First-principles data

DFT-HSE06 gives a substitutional iron impurity at the lithium site (FeLi) in ferroelectric lithium tantalate a distance from the Fe atom to its nearest neighbour, O (charge 0) of 2.08 Å and a displacement of the Fe atom from the lattice site (charge 0) of 0.30 Å.
DFT-r2SCAN gives a substitutional iron impurity at the magnesium site (FeMg) in orthorhombic ZnMgO$_2$ (Pmc2$_1$, no. 26) (ordered alloy) a distance from the Fe atom to its nearest neighbour, O (charge 0) of 1.98 Å and a displacement of the Fe atom from the lattice site (charge 0) of 0.05 Å.
DFT-r2SCAN gives interstitial Fe in ZrO2 (P42/nmc) a distance from the Fe atom to its nearest neighbour, O (charge -1) of 2.04 Å and a distance from the Fe atom to its nearest neighbour, O (charge -2) of 1.93 Å.